First-principles data

Ge(111), with one H on each top Ge atom, after adsorbing 3.2 H per nm² (1.25 nm² cell) was studied in r²SCAN+rVV10 (remark: a rebuilt layer, which a real surface needn't reach; from a provisional projection), where its mean ICOHP of the intact back bonds to Ge before the modification (surface Ge bonded to 1 H of the added atoms) equals -5.30 eV and its mean ICOHP of the intact back bonds to Ge after the modification (surface Ge bonded to 1 H of the added atoms) equals -5.41 eV.